DFT results

- Cl⁻ + ZrCl₂Br⁺ ion-pair channel of gas-phase ZrCl₃Br under electron impact: PBE0-D3(BJ)//ωB97X-D3(BJ) (remark: not checked against measurements) thermochemical threshold energy at 0 K 9.08 eV
- CH₃(ads) → CH₂(ads) + H(ads) on NiAl(110) with mixed Al/Ni termination: rev-vdW-DF2 C-H distance in the transition state (breaking bond) 1.88 Å, magnitude of the transition state's imaginary frequency (rigid slab) 677 cm-1, net Bader charge on the adsorbate in the transition state -0.82 e, zero-point correction to the forward barrier -0.15 eV
- reactant complex of the gas-phase ligand exchange Ti(N(CH3)2)4 + AlCl3 → Ti(N(CH3)2)3Cl + Al(N(CH3)2)Cl2, singlet: PBE0-D3(BJ)//ωB97X-D3(BJ) (remark: not checked against measurements) enthalpy at 298 K relative to the separated reactants -186.1 kJ/mol
- gaseous MoOBr, 10 Pa in 100 Pa of N2: unimolecular rate theory on ωB97M(2)//PBE0-D3(BJ) (remark: the same calculation in ωB97M-V missed its lab check on main-group rates) log10 of an upper bound on the total one-step unimolecular decomposition rate in s⁻¹ (100 °C) -47.1, log10 of an upper bound on the total one-step unimolecular decomposition rate in s⁻¹ (200 °C) -35.1, log10 of an upper bound on the total one-step unimolecular decomposition rate in s⁻¹ (300 °C) -27.4, log10 of an upper bound on the total one-step unimolecular decomposition rate in s⁻¹ (400 °C) -21.9
- Nb₂CS MAX phase, r2SCAN structure: LAK mean Fermi velocity 6.00 ×10⁵ m/s
- amorphous phase of In-Ga-Zn-O with 5:1:3 cation stoichiometry, In atom (neighbours O at 2.11, 2.12, 2.12, 2.14 and 2.15 Å; nearest metal Ga at 3.04 Å; 4.42 Å from the defect) at an O vacancy (charge +1; the missing O was bonded to 3 In and 1 Zn; nearest metals Zn at 1.9 Å, In at 2.1 Å, In at 2.2 Å, In at 2.8 Å and Zn at 3.0 Å): DFT (r2SCAN) (remark: not checked against measurements; a learned potential made the glass; it may ionize in a larger cell; this method's Ga and In couplings were 30 to 70% too small in two measured radicals; the isotropic part lacks core polarization; this form is never the stable one in HSE06) isotropic ¹¹⁵In hyperfine coupling 202 MHz, principal ¹¹⁵In hyperfine value (smallest in size) 198 MHz, principal ¹¹⁵In hyperfine value (middle in size) 198 MHz, principal ¹¹⁵In hyperfine value (largest in size) 210 MHz
- interstitial H in amorphous Ga-Zn oxide (Ga:Zn = 2:1), Fermi level at the conduction band minimum, against ½H2: DD-PBE0 (remark: a learned potential made the glass; not checked against measurements) standard deviation over samples of the formation energy at the most stable site (charge +1) 0.15 eV, standard deviation over samples of the formation energy at the most stable site (charge -1, counting only the hydride at -1) 0.33 eV
- amorphous SiO₂ film surface with an areal OH density of 4.1/nm², reaction O-[C6H12BO2]* + MoCl5 → O-MoCl4* + [C6H12BO2]Cl at a full inhibitor layer of pinacolborane (bound by HBpin + H* → BC6H12O2* + H2; 2.8 per nm²), 1.45 nm² cell, gas at 10 Pa: transition-state theory on HSE06-D3(BJ)//r2SCAN+rVV10 (remark: not checked against measurements; one patch of a glass that a learned potential made; the reference layer relaxed to a lower form; the slab has a lower form; with estimated vibrations) Arrhenius activation energy of the reaction from the adsorbed state (400 °C) 2.22 eV, log10 of the rate constant of the reaction from the adsorbed state in s⁻¹ (400 °C) -4.4, log10 of the reverse rate constant in s⁻¹ (400 °C) 6.7, log10 of the reaction probability per collision (400 °C) -16.4
- ordered Ge₀.₂₅Si₀.₇₅ [P-4m2], calcium at the germanium position (Ca_{Ge}), an ordered alloy, in the growth that favours it most, with chemical potentials relative to the elements of -1.65 eV for Ca and 0 eV for Ge: r2SCAN with HSE06 band edges (remark: not converged with the cell's size; not checked against measurements) formation energy with Fermi level at valence band top (charge +1) 4.40 eV, formation energy with Fermi level at valence band top (charge -1) 5.08 eV, formation energy with Fermi level at valence band top (charge -2) 5.91 eV
- *CCHCH₂CCCH₂CH₂CO → *CCHCHCCCH₂CH₂CO + *H over Ru(0001): optB88-vdW//rev-vdW-DF2 (remark: the same calculation in rev-vdW-DF2 missed its lab check) activation barrier from the adsorbed reactant 0.75 eV
- cleavage of free SiFClI⁺ into SiFCl and I with the charge retained on the I fragment: ωB97M-V//ωB97X-D3(BJ) (remark: not checked against measurements) dissociation energy at 0 K 3.63 eV
- tetragonal (P42/nmc) ZrO2 with Sc on 6.25% of the cation sites and compensating vacancies on 1.56% of the O sites, clamped to the polar phase's (001) plane at 0% biaxial strain, in its own lowest orientation, one quasi-random Zr30Sc2O63 cell: r2SCAN+rVV10 volume per cation site 33.76 Å³, mean in-plane stress (positive if tensile) 1.8 GPa
- substrate-free HfO₂ film 5 cation layers thick, cut parallel to the (111) plane of the non-polar Pbcn crystal, indexed on a 4.9 × 5.7 × 5.2 Å cell, with 2 H2O taken up on each face per 48 Å² cell: LDA on r2SCAN+rVV10 geometries (remark: the same calculation in r2SCAN+rVV10 missed its lab check) surface energy (mean of both faces, relative to the crystal and free H2O at 0 K) 0.08 J/m², energy change from the bare film (per H2O taken up, negative if favorable) -2.242 eV
- gas-phase reaction HfCl3(NHiPr) → HfCl3(NH2) + propene: transition-state theory on ωB97M-V//PBE0-D3(BJ) (remark: not checked against measurements) log10 of the high-pressure rate constant in s⁻¹ (200 °C) -18.4, log10 of the high-pressure rate constant in s⁻¹ (300 °C) -12.7, log10 of the high-pressure rate constant in s⁻¹ (400 °C) -8.6
- Si₂N₂O on a Si(001) substrate, Si dangling bond (backed by three Si, a centre of the Pb family) near the interface, 0.8 Å into the Si from interface 1, total charge 0, reaction: Si-H + H′2 → Si-H′ + HH′: DFT (r2SCAN) (remark: one path at one site in one model; the same calculation in HSE06 missed its lab check) energy of the initial state relative to the neutral passivated site alone and H2 in the gas 0.56 eV, energy of the transition state relative to the neutral passivated site alone and H2 in the gas 2.94 eV, energy of the final state relative to the neutral passivated site alone and H2 in the gas 0.46 eV
- bare W(110) slab, reaction MoCl5 → MoCl4* + Cl* at a full inhibitor layer of dichlorodimethylsilane (bound by SiMe2Cl2 → SiC2H6* + 2 Cl*; 2.0 per nm²), 1.48 nm² cell: optB88-vdW//r2SCAN+rVV10 (remark: not checked against measurements; an unconfirmed saddle; the inhibitors move aside, over an unknown barrier) transition-state energy (relative to the separated reactants) -3.07 eV, shift of the transition-state energy by the inhibitor (inhibited less uninhibited surface, each at its best site) 2.93 eV